{"compound": "Zn2SeTe", "space_group": "P3m1", "system": "+4.5% shear strain between [11-20] and [1-100]", "method": "DFT (r2SCAN)", "elastic strain energy [meV/atom]": 4.363, "shear stress τ [GPa]": 1.156}